Calculated properties

At the PBEsol level, the band of the Si-O stretch of OH bonded to Si (mixed with the Si-O stretch of O bonded to Hf and Si; one mode per cell) at the reacting site before the step (O)2Hf(NEtMe)2* + H2O → (O)2Hf(NEtMe)(OH)* + HNEtMe (earlier: Hf(NEtMe)4 binds at O-H and loses NEtMe as HNEtMe, then the grafted group loses NEtMe as HNEtMe to another O-H) on amorphous SiO2 with 4.1 OH per nm² (1.5 nm² cell) (remark: such values missed their lab check in r2SCAN+rVV10; one small patch, and a learned potential made the glass) shows an ω_harm of 967 cm^-1.